Simulation summary

- zinc-blende copper(II) oxide, -2.4% [110] uniaxial strain: PBEsol+DMFT calculated band gap 3.0 eV
- In5AlSb6 [R3]: MS-B86bl (remark: doubtful: it includes the strain energy of another functional's geometry) formation energy -0.1 eV/atom
- Ba₃La [Cmmm, #65]: hybrid DFT (HSE06) lowest optical phonon at the zone centre (negative if imaginary) 17.26 cm⁻¹
- SnPb₃SeTe₃ [R3m, #160]: GFN1-xTB (tight binding) volume 28 Å³/atom